{"formula": "cubic BN", "sg": "F-43m, no. 216", "case": "B_{N} center, charge 0, spin 1, about Cs symmetry, nucleus: B with 3 N at 1.53 to 1.55 Å and 1 B at 1.73 Å, 1.73 Å from the atom with the most spin, mean of 2 alike", "xc": "HSE06", "remark": "the ground state is unsure; in a test radical the isotropic part was over 25% off the all-electron value", "isotropic hyperfine parameter a for ¹¹B [MHz]": 48.0, "axial part b of the boron-11 hyperfine tensor (where A∥ = a + 2b) [MHz]": 13.7}